1. CdTe (F-43m) with Na replacing 6.25% of the Cd atoms (9.0×10²⁰ cm⁻³), ordered neutral dopants, r2SCAN+rVV10 lattice parameters of the pristine host, spin-orbit coupling neglected: LAK on r2SCAN geometries (remark: not checked against measurements) free-hole count per dopant 1
2. CrO₂Cl₂ + Si₂Cl₆ → CrO₂(SiCl₃)Cl + SiCl₄ (silylation, gas phase): ωB97M-V//ωB97X-D3(BJ) Eckart tunnelling factor κ at 100 °C for the highest TS 1, Eckart tunnelling factor κ at 200 °C for the highest TS 1, Eckart tunnelling factor κ at 300 °C for the highest TS 1, Eckart tunnelling factor κ at 400 °C for the highest TS 1
3. surface-hydroxylated (0001) α-Al₂O₃ (areal density of bridging OH = 15.3 nm⁻²), C atom (in a molecule with no bond to the surface; bonded to 2 H and 2 C; one of 2 alike) of intact adsorbed 3-hexyne, 0.73 nm⁻² coverage: HSE06 ΔSCF on r2SCAN+rVV10 geometries (remark: not checked against measurements) core-level C 1s binding-energy shift (relative to C bonded to 2 H and 2 C in gaseous hexyne) -1.04 eV
4. Ta₃B₄ (Immm, orthorhombic): RPBE (remark: not checked against measurements) specific Sharvin conductance, (111) plane 0.712 ×10¹⁵ S/m², orientation-averaged ballistic conductance per unit area 0.700 ×10¹⁵ S/m²